{"formula": "CrRu2Si", "sg": "Fm-3m", "case": "(110) surface, 8.3 Å film", "xc": "PBE", "remark": "not the ground state", "work function [eV]": 4.65}
{"formula": "TiGeSi2O8", "sg": "No. 5", "xc": "PBEsol+U", "remark": "doubtful: the cell and its end members may not have kept one structure", "energy of mixing from GeSiO4 and TiSiO4 in the C2221 structure [meV/atom]": -0.296}
{"formula": "Li2PdO2", "sg": "Immm", "case": "F substituting for O, 1 in 18", "xc": "PBE", "calculated widest gap near the Fermi level [eV]": 0.348, "calculated gap between filled and empty levels [eV]": 0.206}
{"formula": "Al2PAs", "sg": "P3m1", "xc": "PBE", "formation energy [eV/atom]": -0.55}
{"formula": "Cu3Au-type Pt3Mn (111)", "case": "4.5 Å film", "xc": "r2SCAN", "remark": "doubtful", "density of states within about 0.2 eV of the Fermi level [states/eV per atom]": 0.750, "spin polarisation near the Fermi level [%]": -7.34}
{"formula": "Pb2SeTe (11-20)", "sg": "No. 166", "case": "8.8 Å film", "xc": "LDA", "ionization potential [eV]": 4.92}
{"formula": "Pb3SiC2", "case": "neutral Si vacancy in a sheet, 24-atom cell, from the pure elements", "xc": "RPBE", "formation energy [eV]": 1.77}
{"formula": "Mg5Ge", "sg": "No. 155", "xc": "PBEsol", "density of states within about 0.2 eV of the Fermi level [states/eV per atom]": 0.412}
{"formula": "InTe (001)", "sg": "No. 225", "case": "9.4 Å film", "xc": "r2SCAN+SOC", "density of states within about 0.2 eV of the Fermi level [states/eV per atom]": 0.399}
{"formula": "hexagonal La2O3", "sg": "P-3m1", "case": "N substituting for O (6-fold site), under +1% of biaxial strain in the (0001) plane, 1 in 18", "xc": "LDA", "remark": "doubtful: it includes the strain energy of another functional's geometry", "substitution energy [eV]": 5.26}
{"formula": "Ti4CN (100)", "sg": "No. 119", "case": "4.2 Å film", "xc": "MACE-MPA-0 (machine-learned potential)", "surface energy [J/m2]": 2.01}
{"formula": "CdSe", "case": "film with its surfaces parallel to the (110) planes, about 8 Å thick, with S for the outermost Se", "xc": "PBE+SOC", "electron affinity [eV]": 4.54}
{"formula": "CoAg", "sg": "No. 166", "xc": "r2SCAN", "calculated band gap [eV]": 0.00}
{"formula": "Hg4ZnTe5", "sg": "I-4m2", "case": "(100) surface, 7.0 Å film", "xc": "MACE-MPA-0+D3(BJ) (machine-learned potential)", "surface energy [J/m2]": 0.30}
{"formula": "CaB6 (110)", "sg": "No. 221", "case": "8.8 Å film", "expt.": "CaB6 (Pm-3m): work function 2.86 eV (thermionic emission)", "xc": "r2SCAN", "work function [eV]": 5.15}
{"formula": "Ti4HgPbC2", "sg": "P-6m2", "case": "neutral Hg-on-Pb antisite, 32-atom cell, from the pure elements", "xc": "r2SCAN+SOC", "remark": "doubtful: it includes the strain energy of another functional's geometry", "formation energy [eV]": -0.53}
{"formula": "Sb6STe8", "sg": "No. 12", "case": "2D form, 1 layer", "xc": "PBE+D3(BJ)", "cleavage energy [J/m2]": 0.44}
{"formula": "InGaSe2", "sg": "P-6m2", "case": "Pb substituting for In, 1 in 8", "xc": "PBE+D3(BJ)", "remark": "doubtful: the moment doesn't fit the electron count, so bands are partly filled on this k-mesh", "net spin moment of the cell [μB]": 0.720, "largest spin moment on one atom [μB]": 0.072}
{"formula": "SnGe", "sg": "No. 216", "case": "In_Sn center, 12.5% In", "xc": "r2SCAN", "density of states within about 0.4 eV of the Fermi level [states/eV per atom]": 0.170}
{"formula": "Ru2Co3Si5", "sg": "P4/mmm", "case": "(110) surface, 4.1 Å film", "xc": "PBEsol", "mean distance to the nearest neighbour [Å]": 2.358, "distance between the film's outermost nuclei [Å]": 2.128, "shortest distance between two atoms [Å]": 2.328}
{"formula": "SiGe", "sg": "No. 25", "case": "C_Ge center (site 3 of 4), 1 in 12", "xc": "PET-OMAD-S (machine-learned potential)", "substitution energy [eV]": 1.43}
{"formula": "Na4ZnCdS4 (001)", "sg": "No. 23", "case": "21.8 Å film", "xc": "LDA", "calculated band gap [eV]": 1.94}
{"formula": "MgZnSn2O6", "sg": "R3", "xc": "r2SCAN", "formation energy [eV/atom]": -2.02}
{"formula": "PtBi2 (100)", "sg": "No. 139", "case": "5.1 Å film", "xc": "PBEsol", "density of states within about 0.2 eV of the Fermi level [states/eV per atom]": 0.524}